Calculated properties

- regular Si-Si bond with an added H atom near the SiO2/relaxed Si0.25Ge0.75(001) interface, Si0.25Ge0.75 side of interface 2, d = 0.7 Å: r2SCAN (remark: one site in one model; not checked against measurements) hydrogen binding energy relative to the interstitial 8.6 Å inside Si0.25Ge0.75, with the Fermi level at the valence band maximum of Si0.25Ge0.75 (positive if bound) 0.54 eV